First-principles data

formula; space group; functional; result
tetragonal Cr2V3; I4/mmm, no. 139; DFT-r2SCAN; "average QTAIM atomic volume of V 11.8 Å^3; average QTAIM atomic volume of Cr 13.9 Å^3"
RbNpN2; C2/m; DFT-r2SCAN; "average QTAIM atomic volume of Rb 24.4 Å^3; average QTAIM atomic volume of Np 17.7 Å^3; average QTAIM atomic volume of N 16.2 Å^3"
tetragonal GaInPd2; P4/mmm, no. 123; DFT-r2SCAN; "average QTAIM atomic volume of Pd 17.6 Å^3; average QTAIM atomic volume of In 16.9 Å^3; average QTAIM atomic volume of Ga 12.0 Å^3"
cubic GaZnPtIr; F-43m, no. 216; DFT-r2SCAN; "average QTAIM atomic volume of Ir 18.3 Å^3; average QTAIM atomic volume of Pt 18.0 Å^3; average QTAIM atomic volume of Zn 9.6 Å^3; average QTAIM atomic volume of Ga 10.1 Å^3"
orthorhombic GeO; P212121, no. 19; DFT-r2SCAN; "average QTAIM atomic volume of Ge 17.0 Å^3; average QTAIM atomic volume of O 13.8 Å^3"
Y2ScZrN4; P2/m; DFT-r2SCAN; "average QTAIM atomic volume of Y 12.7 Å^3; average QTAIM atomic volume of Sc 9.2 Å^3; average QTAIM atomic volume of Zr 11.4 Å^3; average QTAIM atomic volume of N 14.6 Å^3"
PbCrF4; I4/mcm; r2SCAN+U; "average QTAIM atomic volume of Pb 20.1 Å^3; average QTAIM atomic volume of Cr 12.5 Å^3; average QTAIM atomic volume of F 14.6 Å^3"
triclinic Pt5Pd2B2; P-1, no. 2; DFT-r2SCAN; "average QTAIM atomic volume of Pd 14.9 Å^3; average QTAIM atomic volume of Pt 17.3 Å^3; average QTAIM atomic volume of B 5.5 Å^3"
rhombohedral Pt7Pd2Ca3; R-3m, no. 166; DFT-r2SCAN; "average QTAIM atomic volume of Ca 12.9 Å^3; average QTAIM atomic volume of Pd 17.7 Å^3; average QTAIM atomic volume of Pt 20.8 Å^3"
hexagonal GaTaTiN; P-6m2, no. 187; DFT-r2SCAN; "average QTAIM atomic volume of Ti 9.7 Å^3; average QTAIM atomic volume of Ta 14.1 Å^3; average QTAIM atomic volume of Ga 18.8 Å^3; average QTAIM atomic volume of N 10.5 Å^3"
monoclinic C14H14CdN6O3S2; C2/c, no. 15; r2SCAN+rVV10; "average QTAIM atomic volume of Cd 15.6 Å^3; average QTAIM atomic volume of C 9.6 Å^3; average QTAIM atomic volume of O 18.1 Å^3; average QTAIM atomic volume of N 16.8 Å^3; average QTAIM atomic volume of H 4.4 Å^3; average QTAIM atomic volume of S 30.0 Å^3"
triclinic C28H24Cu2N6O12; P-1, no. 2; r2SCAN+rVV10; "average QTAIM atomic volume of N 10.4 Å^3; average QTAIM atomic volume of H 5.2 Å^3; average QTAIM atomic volume of Cu 9.9 Å^3; average QTAIM atomic volume of C 9.3 Å^3; average QTAIM atomic volume of O 16.1 Å^3"
Rb2TcCl2F4; C2/m; DFT-r2SCAN; "average QTAIM atomic volume of Rb 26.3 Å^3; average QTAIM atomic volume of Tc 11.2 Å^3; average QTAIM atomic volume of Cl 30.6 Å^3; average QTAIM atomic volume of F 16.4 Å^3"
monoclinic BiAgF5; C2/c, no. 15; DFT-r2SCAN; "average QTAIM atomic volume of Ag 16.4 Å^3; average QTAIM atomic volume of Bi 17.4 Å^3; average QTAIM atomic volume of F 17.1 Å^3"
hexagonal Ga2RhMg6; P-62m, no. 189; DFT-r2SCAN; "average QTAIM atomic volume of Mg 7.3 Å^3; average QTAIM atomic volume of Rh 45.5 Å^3; average QTAIM atomic volume of Ga 39.8 Å^3"
hexagonal Nb3MgSe6; P6322, no. 182; DFT-r2SCAN; "average QTAIM atomic volume of Mg 5.9 Å^3; average QTAIM atomic volume of Nb 14.4 Å^3; average QTAIM atomic volume of Se 27.6 Å^3"
orthorhombic VAg3O4; Pmn21, no. 31; DFT-r2SCAN; "average QTAIM atomic volume of Ag 18.6 Å^3; average QTAIM atomic volume of V 7.4 Å^3; average QTAIM atomic volume of O 13.6 Å^3"
hexagonal Sn4Au3Li; P63mc, no. 186; DFT-r2SCAN; "average QTAIM atomic volume of Li 3.7 Å^3; average QTAIM atomic volume of Au 27.4 Å^3; average QTAIM atomic volume of Sn 24.4 Å^3"
rhombohedral InMg3Y4; R-3m, no. 166; DFT-r2SCAN; "average QTAIM atomic volume of Y 22.0 Å^3; average QTAIM atomic volume of Mg 28.4 Å^3; average QTAIM atomic volume of In 44.9 Å^3"
monoclinic CoCs3Cl7; P21/c, no. 14; r2SCAN+U+rVV10; "average QTAIM atomic volume of Cs 37.0 Å^3; average QTAIM atomic volume of Co 8.5 Å^3; average QTAIM atomic volume of Cl 30.1 Å^3"
rhombohedral NH4FeS2O8; R3, no. 146; r2SCAN+U+rVV10; "average QTAIM atomic volume of N 14.2 Å^3; average QTAIM atomic volume of H 2.5 Å^3; average QTAIM atomic volume of Fe 7.5 Å^3; average QTAIM atomic volume of S 3.5 Å^3; average QTAIM atomic volume of O 14.8 Å^3"
monoclinic Rb5SiO5H; C2/m, no. 12; DFT-r2SCAN; "average QTAIM atomic volume of Rb 25.2 Å^3; average QTAIM atomic volume of H 3.6 Å^3; average QTAIM atomic volume of Si 2.9 Å^3; average QTAIM atomic volume of O 18.7 Å^3"
tetragonal SnRuY; P4/nmm, no. 129; DFT-r2SCAN; "average QTAIM atomic volume of Y 17.1 Å^3; average QTAIM atomic volume of Ru 21.0 Å^3; average QTAIM atomic volume of Sn 30.1 Å^3"
monoclinic CrZn2SbO6; P21/m, no. 11; r2SCAN+U; "average QTAIM atomic volume of Zn 9.1 Å^3; average QTAIM atomic volume of Cr 7.8 Å^3; average QTAIM atomic volume of Sb 8.7 Å^3; average QTAIM atomic volume of O 11.3 Å^3"